DFT results

| Compound | Symmetry | Functional | Result |
|---|---|---|---|
| GaSr | P-1, no. 2 | DFT-r2SCAN | interband ε2 (0.5 eV) 32; interband ε2 (0.75 eV) 23; interband ε2 (1 eV) 20; interband ε2 (1.25 eV) 19; interband ε2 (1.5 eV) 21; interband ε2 (2 eV) 18 |
| SrLa3Pd8 | R3m | DFT-r2SCAN | interband ε2 (0.5 eV) 31; interband ε2 (0.75 eV) 38; interband ε2 (1 eV) 50; interband ε2 (1.25 eV) 34; interband ε2 (1.5 eV) 22; interband ε2 (2 eV) 20 |
| AuCa4Ge3 | Pmm2, no. 25 | DFT-r2SCAN | interband ε2 (0.5 eV) 16; interband ε2 (0.75 eV) 13; interband ε2 (1 eV) 14; interband ε2 (1.25 eV) 14; interband ε2 (1.5 eV) 13; interband ε2 (2 eV) 13 |
| CaP3 | C2/m | DFT-r2SCAN | interband ε2 (0.5 eV) 1.8; interband ε2 (0.75 eV) 1.2; interband ε2 (1 eV) 1.2; interband ε2 (1.25 eV) 1.4; interband ε2 (1.5 eV) 2.4; interband ε2 (2 eV) 4.5 |
| In9Pd2Ba | P6/mmm, no. 191 | DFT-r2SCAN | interband ε2 (0.5 eV) 82; interband ε2 (0.75 eV) 69; interband ε2 (1 eV) 71; interband ε2 (1.25 eV) 61; interband ε2 (1.5 eV) 45; interband ε2 (2 eV) 23 |
| InPtRuZr | F-43m, no. 216 | DFT-r2SCAN | interband ε2 (3 eV) 18; interband ε2 (5 eV) 10 |
| AuMn3N | Pm-3m, no. 221 | DFT-r2SCAN | interband ε2 (0.5 eV) 20; interband ε2 (0.75 eV) 15; interband ε2 (1 eV) 13; interband ε2 (1.25 eV) 13; interband ε2 (1.5 eV) 14; interband ε2 (2 eV) 20 |
| AlRh3Sc2 | P4/mmm, no. 123 | DFT-r2SCAN | interband ε2 (0.5 eV) 109; interband ε2 (0.75 eV) 57; interband ε2 (1 eV) 39; interband ε2 (1.25 eV) 24; interband ε2 (1.5 eV) 20; interband ε2 (2 eV) 14 |
| Bi2PdCa2 | C2/m, no. 12 | r²SCAN+rVV10 | interband ε2 (3 eV) 12; interband ε2 (5 eV) 6.3 |
| YbIr3B2 | P6/mmm | DFT-r2SCAN | interband ε2 (3 eV) 16; interband ε2 (5 eV) 9.0 |
| Rh5Sr2As4 | Fmmm, no. 69 | DFT-r2SCAN | interband ε2 (3 eV) 11; interband ε2 (5 eV) 5.1 |
| ScCoNi | Imma | DFT-r2SCAN | interband ε2 (3 eV) 14; interband ε2 (5 eV) 8.1 |
| IrCeH3 | Cmcm, no. 63 | DFT-r2SCAN | interband ε2 (3 eV) 9.6; interband ε2 (5 eV) 5.9 |
| Au2Y3Ge4 | C2/m, no. 12 | DFT-r2SCAN | interband ε2 (3 eV) 14; interband ε2 (5 eV) 9.0 |
| AlZnSb2 | I-42d, no. 122 | r²SCAN+rVV10 | interband ε2 (0.5 eV) 20; interband ε2 (0.75 eV) 15; interband ε2 (1 eV) 12; interband ε2 (1.25 eV) 5.8; interband ε2 (1.5 eV) 3.7; interband ε2 (2 eV) 1.5 |
| CrW2V | P4/mmm, no. 123 | DFT-r2SCAN | interband ε2 (0.5 eV) 28; interband ε2 (0.75 eV) 37; interband ε2 (1 eV) 42; interband ε2 (1.25 eV) 39; interband ε2 (1.5 eV) 31; interband ε2 (2 eV) 25 |